First-principles data

formula  case  theory  remark  result
Br2 on bare CoSi2(111) terminated by a Si-Co-Si trilayer  coverage 0.91 per nm², reacted: split into 2 × Br (on Co and Si), 1 Br-Br bond opened  r²SCAN+rVV10  not checked against measurements  adsorption energy of the reacted state relative to the gas-phase molecule (negative if exothermic) -3.81 eV
zinc-blende InP  Ru substituting for In  r²SCAN+rVV10  this charge state isn't settled  nearest-neighbour Ru–P distance, charge state -1 2.27 angstrom; off-centre displacement of the Ru atom at charge -1 0.19 angstrom
5-fold site of α-AlF3(01-12)  ligand transfer F* + SiCl4 → Cl* + SiFCl3, which hands Cl to a top Al atom (originally bonded to 5 F), 1.92 nm² supercell  HSE06-D3(BJ)//r²SCAN+rVV10  not checked against measurements  reactant adsorption energy before reaction (negative means binding) -0.64 eV; reaction energy before product desorption, relative to the separated reactants -0.46 eV
the 180° domain wall on (11-20) in R3c LiTaO3  the Y wall, at +2% biaxial strain across the polar axis  r2SCAN  -  wall width 2ξ of a tanh profile 2.9 angstrom